amorphous HfO$_{2}$ with 6.7 OH per 100 Å² of surface, inhibitor layer of 1-hexyne (bound by BuCCH + OH* → C6H9* + H2O), 1.19 nm² cell by rev-vdW-DF2//r2SCAN+rVV10 (remark: r2SCAN+rVV10 missed its lab check on layers' densities and losses; one patch of a glass that a learned potential made; the full layer is unfavourable at 200 °C and 100 Pa) → saturation coverage (until sites run out or further molecules gain over 0.7 eV less than the first) 5.9 molecules per nm²
bare Ru(0001), inhibitor layer of acetic acid (bound by AcOH → C2H3O2* + ½ H2), 1.57 nm² cell by r2SCAN+rVV10 (remark: this method missed its lab check on layers' densities and losses) → saturation coverage (until sites run out or further molecules gain over 1.2 eV less than the first) 7.6 molecules per nm²
clean tungsten (110) surface, inhibitor layer of isopropanol (bound by iPrOH → C3H7O* + ½ H2), 1.48 nm² cell by r2SCAN+rVV10 (remark: this method missed its lab check on layers' densities and losses) → saturation coverage (until sites run out or further molecules gain over 1.3 eV less than the first) 4.0 molecules per nm²
amorphous SiO$_{2}$ with 4.1 OH per 100 Å² of surface, inhibitor layer of hexamethyldisilazane (bound by SiMe3(NHSiMe3) + H* → SiC3H9* + SiC3H11N), 1.45 nm² cell by ωB97M-V//r2SCAN+rVV10 (remark: r2SCAN+rVV10 missed its lab check on layers' densities and losses; one patch of a glass that a learned potential made; the slab has a lower form) → saturation coverage (until sites run out or further molecules gain over 0.5 eV less than the first) 3.4 molecules per nm²
amorphous Si$_{3}$N$_{4}$, surface groups: 4.3 NH$_{2}$/nm² + 4.3 NH/nm², inhibitor layer of benzenethiol (bound by PhSH + NH2* → C6H5S* + NH3), 1.16 nm² cell by rev-vdW-DF2//r2SCAN+rVV10 (remark: r2SCAN+rVV10 missed its lab check on layers' densities and losses; one patch of a glass that a learned potential made; the slab has a lower form; this layer may not form) → saturation coverage (until sites run out or further molecules gain over 0.6 eV less than the first) 3.4 molecules per nm²
amorphous Al$_{2}$O$_{3}$ with 7.2 OH per 100 Å² of surface, inhibitor layer of butanal (bound by butanal → C4H8O*), 1.11 nm² cell by optB88-vdW//r2SCAN+rVV10 (remark: r2SCAN+rVV10 missed its lab check on layers' densities and losses; one patch of a glass that a learned potential made; the slab has a lower form; this layer may not form) → saturation coverage (until sites run out or further molecules gain over 0.5 eV less than the first) 4.5 molecules per nm²
clean molybdenum (110) surface, inhibitor layer of CF3COOH (bound by CF3COOH → C2OF3* + O* + ½ H2), 1.54 nm² cell by RPBE//r2SCAN+rVV10 (remark: r2SCAN+rVV10 missed its lab check on layers' densities and losses; the first product reacted further) → saturation coverage (until sites run out or further molecules gain over 2.0 eV less than the first) 3.3 molecules per nm²
bare Cu(111), inhibitor layer of pyrrole (bound by pyrrole → C4H4N* + ½ H2), 1.48 nm² cell by optB88-vdW//r2SCAN+rVV10 (remark: r2SCAN+rVV10 missed its lab check on layers' densities and losses; the full layer is unfavourable at 200 °C and 100 Pa) → saturation coverage (until sites run out or further molecules gain over 0.5 eV less than the first) 4.0 molecules per nm²